formula & space group & functional & result \\
\hline
FeHfCl$_{6}$ & No. 15 & HSE06 hybrid DFT & theoretical band gap of the monolayer 3.63 eV \\
InSe & No. 12 & HSE06 hybrid DFT & theoretical band gap of the monolayer 2.44 eV \\
Sr$_{2}$O(OH)$_{2}$ & No. 164 & HSE06 hybrid DFT & theoretical band gap of the monolayer 4.39 eV \\
Bi$_{2}$ZnF$_{12}$ & No. 2 & HSE06 hybrid DFT & theoretical band gap of the monolayer 4.59 eV \\
PdSO$_{3}$ & No. 11 & r2SCAN+rVV10 & theoretical band gap of the monolayer 1.33 eV; theoretical minimum direct band gap of the monolayer 1.59 eV \\
Cu(IO3)2·2H2O & P21/c & HSE06 hybrid DFT & theoretical band gap of the monolayer 3.99 eV \\
ZnWO$_{4}$ & No. 15 & HSE06 hybrid DFT & theoretical band gap of the monolayer 5.22 eV \\
CaSb2Te4 & R-3m & HSE06 hybrid DFT & theoretical band gap of the monolayer 1.39 eV \\
Ag$_{2}$VSe$_{4}$ & No. 111 & r2SCAN+rVV10 & theoretical band gap of the monolayer 0.00 eV \\
B2S3 & P21/c & HSE06 hybrid DFT & theoretical band gap of the monolayer 3.72 eV \\
CoMoTeO6 & P21212 & HSE06 hybrid DFT & theoretical band gap of the monolayer 3.58 eV \\
CaBi2S4 & R-3m & HSE06 hybrid DFT & theoretical band gap of the monolayer 2.31 eV \\
ThTe2Br2 & C2/m & HSE06 hybrid DFT & theoretical band gap of the monolayer 2.18 eV \\
TeSe$_{2}$O$_{6}$ & No. 146 & HSE06 hybrid DFT & theoretical band gap of the monolayer 2.79 eV \\
Sr5Bi2Te2S6 & P-3m1 & HSE06 hybrid DFT & theoretical band gap of the monolayer 2.13 eV \\
C$_{8}$H$_{6}$N$_{3}$NaO$_{2}$ & No. 15 & r2SCAN+rVV10 & theoretical band gap of the monolayer 3.26 eV; theoretical minimum direct band gap of the monolayer 3.44 eV \\
PtS$_{2}$ & No. 166 & r2SCAN+rVV10 & theoretical band gap of the monolayer 2.06 eV; theoretical minimum direct band gap of the monolayer 2.19 eV; theoretical monolayer band gap with spin-orbit coupling 2.01 eV \\
Gd$_{2}$SiI$_{2}$ & No. 164 & HSE06 hybrid DFT & theoretical band gap of the monolayer 0.48 eV \\
AgP$_{10}$ & No. 2 & HSE06 hybrid DFT & theoretical band gap of the monolayer 1.90 eV \\
HfS$_{2}$ & No. 166 & HSE06 hybrid DFT & theoretical band gap of the monolayer 2.14 eV \\
C5H4CdN2O5 & P21/c & HSE06 hybrid DFT & theoretical band gap of the monolayer 4.64 eV \\
InAlSe$_{3}$ & No. 12 & HSE06 hybrid DFT & theoretical band gap of the monolayer 2.14 eV \\
CaSbTe$_{2}$F & No. 129 & r2SCAN+rVV10 & theoretical band gap of the monolayer 0.00 eV \\
ordered Ga$_{0.5}$Al$_{0.5}$Te$_{0.5}$S$_{0.5}$ & No. 156 & HSE06 hybrid DFT & theoretical band gap of the monolayer 1.78 eV \\
CoFeS$_{2}$ & No. 39 & r2SCAN+rVV10 & theoretical band gap of the monolayer 0.79 eV; theoretical minimum direct band gap of the monolayer 0.83 eV \\
HfSnS$_{4}$ & No. 12 & r2SCAN+rVV10 & theoretical band gap of the monolayer 0.69 eV; theoretical minimum direct band gap of the monolayer 1.38 eV; theoretical monolayer band gap with spin-orbit coupling 0.65 eV \\
RbLiPbS$_{2}$ & No. 12 & HSE06 hybrid DFT & theoretical band gap of the monolayer 2.97 eV \\
YSeBr & No. 59 & HSE06 hybrid DFT & theoretical band gap of the monolayer 3.35 eV \\
BiAlS3 & Ama2 & r2SCAN+rVV10 & theoretical band gap of the monolayer 2.54 eV; theoretical minimum direct band gap of the monolayer 2.79 eV; theoretical monolayer band gap with spin-orbit coupling 1.84 eV \\
VF$_{4}$ & No. 139 & HSE06 hybrid DFT & theoretical band gap of the monolayer 3.97 eV \\
Cu(H$_{2}$PO$_{2}$)$_{2}$ & No. 14 & HSE06 hybrid DFT & theoretical band gap of the monolayer 4.29 eV \\
C$_{14}$H$_{10}$MnN$_{6}$Ni & No. 12 & r2SCAN+rVV10 & theoretical band gap of the monolayer 1.88 eV; theoretical minimum direct band gap of the monolayer 1.88 eV \\